Calculated properties

Crystal & Space group & Case & Functional & Remark & Result \\
\hline
Br adsorbed on clean Mo(110), coverage 10.7 nm⁻² & - & removal of one surface atom as MoBr4(g), surface unit cell of 0.84 nm² & RPBE//r2SCAN+rVV10 & not checked against measurements; an upper bound & minimum removal energy over the sites sampled, any ligands coming from the surface -0.54 eV \\
extra La atom in methyl-doped organosilicate glass (SiCOH) at one CH3 to three Si & - & q = +1 e, averaged over the simulation cells & r2SCAN & the glass is a bond-switching model & Bader charge of La at the start of migration 2.18 e; net spin moment at the initial site of the migration path 0 μ_B; NN distance of La (initial state, IS, of the migration path) 2.12 angstrom; network deformation energy of the glass in the initial configuration of the diffusion hop 8.40 eV \\
RuO$_4$ on amorphous SiO$_2$ with 4.1 Si-CH$_3$ groups/nm² & - & molecularly adsorbed at 0.69 per nm² & RPA+rSE@PBEsol//r2SCAN+rVV10 & not checked against measurements; one small patch, and a learned potential made the glass; at best metastable, as a reacted form is lower in r2SCAN+rVV10 & adsorption energy (negative if bound) -0.53 eV \\
α-Al$_2$O$_3$ & - & Ru$_{\mathrm{i}}$, μ$_{tot}$(q = -1) = 1 μB, μ$_{tot}$(q = -2) = 0 μB & DD-r2SCAN & one charge is never the lowest (negative U); such values missed their lab check & FWHM at 0 K of the luminescence from hole capture by a centre of charge -2 0.63 eV \\
the gas-phase dissociative electron attachment e⁻ + Ru(PF3)2 → Ru(PF3) + PF3⁻ & - & - & r2SCAN-D4//ωB97X-D3(BJ) & not checked against measurements; a ground state's spin is unsure & minimum energy thermochemically required for the reaction at 0 K 2.04 eV \\
gaseous Sn(nBu)Cl3⁺ & - & doublet, cation of: butyltrichlorotin & ωB97X-D3(BJ) & - & tin–carbon distance (centre to ligand) 2.379 angstrom; tin–chlorine distance (centre to ligand) 2.248 angstrom; smallest C–Sn–Cl bond angle 99 deg; maximum C–Sn–Cl valence angle 104 deg; smallest ∠(Cl–Sn–Cl) 115 deg; largest angle subtended at Sn by two Cl atoms 116 deg \\
otherwise H-covered Si(001)-2×1 with rebonded SB steps & - & reaction H2Se(g) → SeH* + H* (dissociative adsorption) at two neighbouring rebonded atoms at a step's foot (bare Si and bare Si), 4.73 nm² cell & rev-vdW-DF2//r2SCAN+rVV10 & not checked against measurements & adsorption energy before reaction (negative if bound) -0.32 eV; E$_{rxn}$ (product vs. separated reactants) -2.93 eV \\
MgO & - & V$_{\mathrm{O}}$–V$_{\mathrm{O}}$ center, lowest-energy configuration for each charge state & HSE06 & the supercell may bias an open shell's anisotropy; not checked against measurements & lowest eigenvalue of the elastic dipole tensor in charge state +1, with the Fermi level at the VBM (positive for lattice expansion) 3.8 eV; elastic dipole tensor, middle principal component, q = +1, E$_F$ at VBM, positive if the defect expands the lattice 4.8 eV; highest elastic dipole principal value for the defect with charge +1, Fermi level at the top of the valence band (expansion positive) 5.4 eV \\
aqueous-phase oxidation of Ga(OH)$_2$(H$_2$O)-PH$_2$ (a model cluster for GaP) with Br$_2$ at the Ga-P bond & - & 3 additional explicit water molecules, 1 M etchant, stepwise oxidation & PBE0-D3(BJ)/SMD//B3LYP-D4 & this method missed its lab check; the change with temperature is unreliable; rough, as its top isn't a saddle; the metal has fewer neighbors than in many solids, so may react far more easily than its film; the metal may hold too few waters; ωB97M-V's barriers on metals are below measured ones & base-10 logarithm of the per-bond Eyring rate in s⁻¹ at 80 °C and an etchant concentration of 1 mol L⁻¹ 10.9 \\
P substituting for Ru at the metastable form of the coincidence interface of RuAl(110) with O-terminated α-quartz SiO2(0001) & - & solute at an Ru site, 1.0 Å from the interface plane, 1.26 nm² of interface per solute atom, matching 10:6 surface unit cells, rotated 0°, SiO$_2$ at 1.1% and -1% strain & r2SCAN & not checked against measurements; an idealized interface, with no sites tried inside the SiO2; the partner has distorted; the clean interface may be only metastable; the host has moments that may be an artifact; the interface was relaxed in a higher electronic state; the solute relaxes over 1 Å off that site & E$_{seg}$ relative to a substitutional site in bulk RuAl (negative if bound) -3.68 eV \\
Hf$_2$Si$_2$O$_5$N$_2$ with an amorphous structure & - & reaction Si-O + H2O → Si-OH + H-O of one molecule with one Si-O bond, one bond picked for low E$_{TS}$, r = 1.64 Å, attacked Si coordination: 3 O + 1 N, leaving O coordination: 1 Si + 2 Hf at 90°/138° to the bond & PBE0-D3(BJ) on r2SCAN+rVV10 geometries & a learned potential made the glass & theoretical HOMO–LUMO gap at Γ of the initial molecule-free cell 4.96 eV; theoretical Γ-point band gap of the supercell in the pre-reaction complex 4.99 eV \\
aqueous reaction H15FSi10 (SMILES F[Si]12[SiH2][SiH]3[SiH2][SiH]([SiH2][SiH]([SiH2]3)[SiH2]1)[SiH2]2) + H2O2 → H15FOSi10 (SMILES F[Si]12O[SiH2][SiH]3[SiH2][SiH]([SiH2][SiH]([SiH2]3)[SiH2]1)[SiH2]2) + H2O & - & 1 M in pure H2O, no dissociation, no explicit solvent waters & PBE0-D3(BJ)/SMD//B3LYP-D4 & checked against only a few measurements & free-energy change ΔG from reactants to products at 25 °C -473.5 kJ/mol \\
InGaZnO$_4$ (amorphous, low density, 5.53 g/cm³) & - & O atom (bonded to 1 In and 2 Ga at 1.84 to 2.18 Å) (the higher in coupling of 2 such), non-defective cell, melt-quench realization 4 & HSE06 on r2SCAN geometries & such values missed their lab check; a learned potential made the glass & NQCC C_Q for ¹⁷O 5.96 MHz \\
amorphous In-Ga-Zn oxide (In:Ga:Zn = 2:2:1) & - & O atom (bonded to 2 In and 1 Ga at 1.86 to 2.16 Å), defect-free, quenched sample 5 & HSE06 on r2SCAN geometries & such values missed their lab check; a learned potential made the glass & NQCC C_Q for ¹⁷O 5.55 MHz \\
Mo5Si3 & I4/mcm & 0.2 at.% excess Mo & PBEsol + transition-state theory with r2SCAN vibrations & the same calculation in r2SCAN missed its lab check on diffusion in compounds; a lower path may exist & local Arrhenius slope −k$_B$ ∂ln D/∂(1/T) at 300 °C for net-transport, non-tracer D of Mo within the basal plane 4.98 eV; log10 of the mass-transport (not tracer) diffusion coefficient of Mo in cm²/s at 100 °C in the basal plane -69.8; log10 of the mass-transport (not tracer) diffusion coefficient of Mo in cm²/s at 300 °C in the basal plane -46.7; log10 of the mass-transport (not tracer) diffusion coefficient of Mo in cm²/s at 400 °C in the basal plane -40.1 \\
an isolated pair of neutral O and Cs atoms & - & lowest electronic state found, relative to the separate atoms & scalar-relativistic PBE0 & not checked against measurements & potential energy of interaction with the atoms 0.5 Å apart 867.9 eV; potential energy of interaction with the atoms 0.6 Å apart 496.4 eV; potential energy of interaction with the atoms 0.7 Å apart 303.1 eV; potential energy of interaction with the atoms 0.8 Å apart 190.4 eV; potential energy of interaction with the atoms 0.9 Å apart 117.6 eV; potential energy of interaction with the atoms 1 Å apart 70.66 eV \\
isolated neutral Li–Pb diatomic system & - & lowest state found, E(AB) − E(A) − E(B) & scalar-relativistic ωB97M-V & not checked against measurements; lacks spin-orbit coupling, which matters here & potential energy of interaction with the atoms 1.3 Å apart 12.91 eV; potential energy of interaction with the atoms 1.4 Å apart 8.892 eV; potential energy of interaction with the atoms 1.5 Å apart 6.136 eV; potential energy of interaction with the atoms 1.6 Å apart 4.112 eV; potential energy of interaction with the atoms 1.8 Å apart 1.302 eV; potential energy of interaction with the atoms 2 Å apart -0.182 eV \\
Si_C near the 4H-SiC(11$\bar{2}$0)/SiO$_2$ interface & - & 2.0 Å into the 4H-SiC from interface 2, at a site bonded to 4 Si, Fermi level at the VBM of 4H-SiC, against Si and graphite & HISS & one site in one model; includes a wider rearrangement of the stack; not converged with the cell's size; its depth differs with its charge; not checked against measurements & defect formation energy in charge state +2 0.29 eV \\
monoclinic HfO$_2$ & P2$_1$/c & Si$_{\mathrm{Hf}}$–H$_{\mathrm{i}}$ center, charge 0, spin 1/2, about C1 symmetry, nucleus: O with 1 Si at 1.67 Å and 2 Hf at 2.13 to 2.18 Å, 1.67 Å from the atom with the most spin & r2SCAN on HSE06 geometries & this charge is never the stable one & ¹⁷O quadrupolar coupling constant C$_Q$ -2.85 MHz; N↑ − N↓ in the atom's Voronoi cell 0.074 electrons \\
CH⁺ formation from an isolated C$_2$H$_2$ molecule (e⁻ + C$_2$H$_2$ → CH + CH⁺ + 2e⁻) & - & parent molecule: acetylene & PBE0-D3(BJ)//ωB97X-D3(BJ) & - & minimum energy thermochemically required for the reaction at 0 K 20.94 eV \\
the reaction CH3C* + O* → CH2C* + OH* on Ru(10-15) & - & - & RPBE//rev-vdW-DF2 & - & activation energy E$_a$ (reference: reactants adsorbed separately) 1.23 eV \\
wet-chemical oxidation of SiGe by aqueous peracetic acid as modeled at the Si-H bond of the Si(GeH$_3$)$_2$(OH)-H cluster & - & 3 additional explicit water molecules, 1 M etchant, stepwise oxidation & LC-ωPBE-D3(BJ)/SMD//B3LYP-D4 & this method missed its lab check & Gibbs free energy change from the separated reactants to the product complex at 25 °C -428.4 kJ/mol \\
isolated neutral Fe–Ag diatomic system & - & lowest electronic state found, positive when Ag carries the partial positive charge & scalar-relativistic r2SCAN & - & electric dipole moment at an internuclear distance of 2.2 Å -0.24 D \\
glassy In$_2$O$_3$ & - & O atom (bonded to 3 In; 3.55 Å from the defect) at interstitial H (charge +1; as a hydroxyl; nearest metals In at 2.6 Å, In at 2.7 Å, In at 2.8 Å, In at 2.9 Å and In at 3.1 Å) & r2SCAN & such values missed their lab check; a learned potential made the glass & NQCC C_Q for ¹⁷O 5.47 MHz; asymmetry parameter η of the electric field gradient tensor 0.41 \\
the aqueous cleavage of the Si-N bond of Si(NH2)3-NHCH3 (a cluster model of SiCN) by F⁻ & - & 3 further explicit waters, etchant at 1 mol/L, associative path & ωB97M-V/C-PCM//B3LYP-D4 & this method missed its lab check; in ωB97M-V/SMD it lies below a neighboring minimum, so is no barrier from that side & TS2 free energy referenced to the free reactants (H-transfer step, T = 25 °C) 55.9 kJ/mol \\
regular Si-N bond near the interface of nitrided SiO2 on Si(001) & - & 1.5 Å into the amorphous SiO2 from interface 1, total charge 0, reaction: Si-N + H2O → Si-OH + H-N & HSE06 & one path at one site in one model; not checked against measurements & E$_{IS}$ − E(site⁰) − E(H$_2$O, gas) 0.70 eV; apparent activation energy relative to the separated neutral site and gas-phase H$_2$O 1.94 eV; relative energy of the final state (zero: separated neutral site and H$_2$O gas molecule) 0.93 eV \\
Si0.5Ge0.5(100)-(2×1), with one Cl on each dimer atom & - & reaction Cl* + AsH3 → AsH2* + HCl, 1.22 nm² cell & optB88-vdW//r2SCAN+rVV10 & r2SCAN+rVV10 missed its lab check on barriers; one random arrangement of the alloy & activation energy from the adsorbed state 1.06 eV; ΔE‡ relative to the separated reactants 0.85 eV \\
gaseous SCl & - & name: sulfur monochloride & PBE0-D3(BJ)//ωB97X-D3(BJ) & not checked against measurements & vertical ionization potential 9.65 eV; vertical electron affinity 2.22 eV; VDE of the anion 2.49 eV \\
w-GaN:In with In at 16.7% of cation sites & - & σ = 0, monodomain, single SQS configuration, Ga$_{40}$In$_8$N$_{48}$ & r2SCAN+rVV10 & not checked against measurements & piezoelectric tensor component e$_{33}$ 0.89 C/m2; piezoelectric tensor component e$_{31}$ -0.48 C/m2; piezoelectric tensor component e$_{15}$ -0.34 C/m2; clamped-film piezoelectric coefficient e$_{31}$,f -0.73 C/m2 \\
gaseous MoO2Cl(NH2)⁺ & - & doublet, cation of: amidochlorodioxomolybdenum & ωB97X-D3(BJ) & - & unpaired spin population on chlorine from Hirshfeld analysis 0.03; Hirshfeld ρ$_{spin}$(NH2) 0.93 \\
TiN (100), bare & - & reaction [C4H9S]* + HfCl4 → Cl* + [C4H9S]HfCl3 at a full inhibitor layer of butanethiol (bound by BuSH → C4H9S* + ½ H2; 5.6 per nm²), less one molecule per cell,, 10 Pa gas pressure, 1.78 nm² cell & transition-state theory on r2SCAN+rVV10 & not checked against measurements; from a constrained structure, not a true saddle; the constraint may raise the top; the products lie above the transition state; the reference layer relaxed to a lower form; with estimated vibrations & Arrhenius E$_a$ of the reaction from the adsorbed state at 250 °C 0.84 eV; log10(ν / s⁻¹) of the reaction out of the adsorbed state at 250 °C 11.6; log10 of the forward rate constant from the adsorbed state (s⁻¹) at 250 °C 3.5; log10 γ (γ = reaction probability per collision) at 250 °C -10.9 \\
monoclinic (P21/c) Hf0.5Zr0.5O2 with Y on 12.5% of the cation sites and compensating vacancies on 3.12% of the O sites & - & clamped to the polar phase's (111) plane at +2% biaxial strain, in its own lowest orientation, one quasi-random Hf14Zr14Y4O62 cell & r2SCAN+rVV10 & - & V/N$_{cation}$ 34.33 Å^3; mean of the two in-plane normal stresses (positive in tension) -2.0 GPa \\